1. a Si dangling bond (backed by three Si) with added NH2 near the interface of HfO2 on Si(001), 0.6 Å into the Si from interface 1, the upper (001) face of Si against HfO2: DFT-r2SCAN (remark: one site in one model; the site was built around H, so may be tight; a lower structure may be missing; the passivant also bonds to other atoms; not checked against measurements) binding energy (positive if bound) relative to a free NH₂ radical, charge 0 before and after 3.23 eV, binding energy (positive if bound) relative to a free NH2 radical (Fermi level at the VBM of Si) 3.23 eV, binding energy (positive if bound) relative to a free NH2 radical (Fermi level at mid-gap of Si) 3.23 eV, binding energy (positive if bound) relative to a free NH2 radical (Fermi level at the CBM of Si) 3.10 eV
2. Si₄O₅N₂ on (001)-oriented Si, Si dangling bond (backed by three Si, a model of the Pb1 centre) with added NH2 near the interface, 1.1 Å from interface 2 on the Si side: DFT-r2SCAN (remark: one site in one model; the site was built around H, so may be tight; a lower structure may be missing; not checked against measurements) binding energy (positive if bound) relative to a free NH₂ radical, charge 0 before and after 2.95 eV, binding energy (positive if bound) relative to a free NH2 radical (Fermi level at the VBM of Si) 2.95 eV, binding energy (positive if bound) relative to a free NH2 radical (Fermi level at mid-gap of Si) 2.95 eV, binding energy (positive if bound) relative to a free NH2 radical (Fermi level at the CBM of Si) 2.95 eV
3. a Si dangling bond (backed by two Si and one O) with added NH2 near the interface of HfO2/SiO2 on Si(001), 0.6 Å into the Si from interface 1, the upper (001) face of Si against SiO2: DFT-HSE06 (remark: one site in one model; the site was built around H, so may be tight; a lower structure may be missing; not checked against measurements) binding energy (positive if bound) relative to a free NH₂ radical, charge 0 before and after 3.90 eV, binding energy (positive if bound) relative to a free NH2 radical (Fermi level at the VBM of Si) 3.50 eV, binding energy (positive if bound) relative to a free NH2 radical (Fermi level at mid-gap of Si) 3.90 eV, binding energy (positive if bound) relative to a free NH2 radical (Fermi level at the CBM of Si) 3.90 eV